At the ωB97X-D3(BJ) level, gaseous IrO2Br2⁺ (singlet, cation of: dibromodioxoiridium) shows a zero-point energy of 0.231 eV, a lowest harmonic wavenumber of 99 cm-1 and a highest harmonic wavenumber of 1090 cm-1.
According to RPBE//rev-vdW-DF2, the reaction cyclo[C(CH3)CH2CH2CH2CH2]* → cyclo[C(CH3)CH2CH2CH2CH]* + H* on Si-terminated ZrSi2(021) (axes c < a < b) has an activation barrier from the adsorbed reactant of 1.54 eV.